Simulation summary

Within r2SCAN, delafossite LuAgO$_2$ is found to have an electron mass (in the ab plane) of 0.83 m_e and an electron mass (along c) of 0.32 m_e. Within r2SCAN, NaAu(IO$_3$)$_4$ in #1 is found to have an electron mass (at 6° from c) of 2.1 m_e, an electron mass (at 15° from [110]) of 9.8 m_e and an electron mass (at 15° from [1−10]) of 32 m_e. Within r2SCAN+U+rVV10, BaSr$_2$MnCl$_8$ in #10 is found to have an electron mass (along b) of 0.49 m_e, an electron mass (at 4° from a) of 0.53 m_e and an electron mass (at 4° from the normal to the ab plane) of 0.65 m_e. RbCu$_2$MoBr$_8$ in #2 was studied in r2SCAN+U+rVV10, where its electron mass (at 5° from b) equals 2.3 m_e and its electron mass (at 8° from [101]) equals 9.8 m_e. C$_7$H$_8$ClNO$_6$ in #2 was studied in r2SCAN+rVV10, where its electron mass (at 3° from a) equals 0.94 m_e, its electron mass (at 5° from b) equals 4.9 m_e and its electron mass (at 2° from the normal to the ab plane) equals 43 m_e. Within r2SCAN+U+rVV10, CsCo2RhCl8 in R-3 is found to have an electron mass (in the ab plane) of 13 m_e and an electron mass (along c) of 17 m_e. RbKCdH$_4$ in #63 was studied in r2SCAN, where its electron mass (along c) equals 0.42 m_e, its electron mass (along b) equals 0.49 m_e and its electron mass (along a) equals 1.1 m_e. Within r2SCAN+rVV10, Rb2NaAmI6 in R-3m is found to have an electron mass (in the ab plane) of 3.5 m_e and an electron mass (along c) of 1.6 m_e. YPuO$_2$Te in #107 was studied in r2SCAN, where its electron mass (in the ab plane) equals 1.7 m_e and its electron mass (along c) equals 21 m_e. Rb$_2$CdGeBr$_6$ in #148 was studied in r2SCAN+rVV10, where its electron mass (in the ab plane) equals 0.31 m_e and its electron mass (along c) equals 0.32 m_e. Cs$_2$TlI$_3$ in #71 was studied in r2SCAN+rVV10, where its electron mass (along b) equals 0.20 m_e and its electron mass (along a) equals 2.6 m_e. Within r2SCAN+rVV10, Rb$_3$Nd$_2$TbS$_6$ in #12 is found to have an electron mass (along b) of 0.50 m_e, an electron mass (along a) of 0.51 m_e and an electron mass (normal to the ab plane) of 0.70 m_e. Li$_2$W(PO$_4$)$_2$ in #14 was studied in r2SCAN+U, where its electron mass (at 23° from the normal to the bc plane) equals 4.1 m_e, its electron mass (along b) equals 4.6 m_e and its electron mass (at 2° from [10−1]) equals 48 m_e. Within r2SCAN+rVV10, Cs3RbAu2H6 in P-3m1 is found to have an electron mass (in the ab plane) of 1.9 m_e and an electron mass (along c) of 0.78 m_e. RbKH$_2$Br$_4$ in #97 was studied in r2SCAN+rVV10, where its electron mass (in the ab plane) equals 0.34 m_e and its electron mass (along c) equals 0.40 m_e. Within r2SCAN+rVV10, Ba$_5$SrS$_6$ in #12 is found to have an electron mass (along b) of 0.45 m_e and an electron mass (across that direction) of 0.44 m_e.